{"formula": "tetragonal Ge₂Ta₃ (100)", "sg": "#127", "case": "6.8 Å thick film", "xc": "r²SCAN", "near-Fermi-level density of states (DOS, window half-width ≈ 0.2 eV) [states/eV per atom]": 0.855}